Simulation summary

O–Ca pair (neutral atoms, isolated), lowest electronic state found, the interaction energy over the bare nuclei's repulsion by scalar-relativistic r²SCAN (remark: not checked against measurements) => screening function at an interatomic distance of 0.8 Å 0.0250, screening function at an interatomic distance of 0.9 Å 0.0157, screening function at an interatomic distance of 1 Å 0.00985, screening function at an interatomic distance of 1.1 Å 0.00595, screening function at an interatomic distance of 1.2 Å 0.00314, screening function at an interatomic distance of 1.3 Å 0.000948
α-Al2O3, Zn replacing Al (Zn_Al), charge -1, atom: Al with 6 O at 1.90 to 1.92 Å, 2.7 Å from the defect by DFT-r2SCAN => ground-state partial charge on aluminum from Bader analysis 2.52 e, defect-induced change in the Bader charge on aluminum 0.00 e
Cl at the Mo(001)/TiN(001) coincidence interface, one solute atom per 0.79 nm², matched at 8:9 surface cells, rotated by 45°, TiN strained by -0.7% and -0.7% by DFT-r2SCAN (remark: this method missed its lab check; an idealized interface, with no sites tried inside the TiN) => Rice-Wang change in work of separation per solute atom, solute on the TiN fracture surface (negative if embrittling) -2.62 eV, ΔW_sep (solute on the TiN fracture surface) -0.53 J/m2
PtSi (space group Pnma), (110) surface, outer planes as cut: Pt2/Si/Si/Pt at depths of 0.0/0.6/1.0/1.5 Å, axes: 5.7 × 3.6 × 6.0 Å by RPBE//rev-vdW-DF2 (remark: not checked against measurements) => specific surface energy (at mid-range chemical potentials) 1.2 J/m2
Pd–Pb pair (neutral atoms, isolated), lowest electronic state found, relative to the separate atoms by scalar-relativistic MP2 (remark: not checked against measurements; lacks spin-orbit coupling, which matters here) => pair interaction energy at an interatomic distance of 2 Å -0.116 eV, pair interaction energy at an interatomic distance of 2.2 Å -2.194 eV, pair interaction energy at an interatomic distance of 2.4 Å -2.551 eV
Pd_5 on NH-terminated TiN(111), NH filling every site of the next N layer, lowest form found, unreacted with the surface by r²SCAN+rVV10 (remark: this method missed its lab check; this method wrongly makes the bulk metal magnetic; an idealized termination) => E_form per atom (vs. bulk metal) 1.91 eV
CH2C* + O* -> CHC* + OH* on Co (0001) by RPBE//rev-vdW-DF2 (remark: not checked against measurements) => reaction energy relative to isolated adsorbed species, without coadsorbate interactions 0.22 eV
aqueous cleavage of the Si-O bond of Si(OH)3-OSiH3 (a cluster model of SiO2) by water (helped by acetic acid), 3 further explicit waters, etchant at 1 mol/L, an alternative to the lowest path found, associative path by PBE0-D3(BJ)/SMD//B3LYP-D4 (remark: this method missed its lab check) => Gibbs free energy barrier at 25 °C (largest rise from the reactants or any preceding minimum) 76.8 kJ mol⁻¹
O in place of N in the a-SiO2 stack between TiN(001) electrodes, with an added 1.7 O/nm², in the electrode's outer plane at interface 1, at a site bonded to 5 Ti, 8.6×10¹³ per cm² by LAK (remark: one site in one model; only its sign was checked against measurements) => ΔSBH for electrons (positive = increase in effective work function) -0.03 eV
silanol-terminated SiO2 (α-cristobalite, (101) face) with 4.9 single ≡Si–OH sites per nm², C atom (in a molecule with no bond to the surface; bonded to 2 O and C) of intact adsorbed acetic acid, coverage 0.61 per nm² by r²SCAN on r²SCAN+rVV10 geometries (remark: less sure, as electrons probably drifted into a level that the hole pulls down) => final-state Bader charge of C, including the core-hole charge 0.50 e, increase in the adsorbate's Bader electron population with the core hole (an overestimate of the charge transfer) 0.11
hydroxylated monoclinic ZrO2(-111), with 4.5 bridging OH per nm², reaction [C4H9S]* + Ru(tmm)(CO)3 → [C4H9S]Ru(tmm)(CO)2* + CO (Ru(tmm)(CO)3 = tricarbonyl(trimethylenemethane)ruthenium) at a full inhibitor layer of butanethiol (bound by BuSH + OH* → C4H9S* + H2O; 3.0 per nm²), 1.33 nm² cell, gas at 10 Pa by transition-state theory on HSE06-D3(BJ)//r²SCAN+rVV10 (remark: not checked against measurements; an unconfirmed saddle; with estimated vibrations) => Arrhenius activation energy for reaction from the adsorbed state (250 °C) 1.85 eV, common logarithm of the forward reaction rate coefficient (per second, from the adsorbed state) at 250 °C -4.8, log10 of the back-reaction rate constant in s⁻¹ at 250 °C 5.0, log10 of the reaction probability per surface collision at 250 °C -14.8
Mo(110), with half a layer of O in threefold hollows (2×1), O atom (in C5MoO5; bonded to C; 3.4 Å above the adsorbate-free surface's top heavy atom) of reacted Mo(CO)6 (split into C5MoO5 (on Mo and O) and CO (on Mo)), coverage 0.89 per nm² by r²SCAN ΔSCF on r²SCAN+rVV10 geometries (remark: not checked against measurements; other products may be lower) => core-level shift (CLS) of O 1s, after addition of the surface's pre-adsorption work function, with respect to O bound to C in the free hexacarbonylmolybdenum(0) molecule -2.10 eV, initial-state part of the O 1s shift (relative to O bonded to C in gaseous hexacarbonylmolybdenum, after adding the adsorbate-free surface's work function) -0.03 eV, final-state (screening) part of the O 1s shift (relative to O bonded to C in gaseous hexacarbonylmolybdenum, after adding the adsorbate-free surface's work function) -2.07 eV